Simulation summary

VTaSi2 (space group Immm, #71)
functional: DFT (PBEsol)
formation enthalpy: -0.3 eV per atom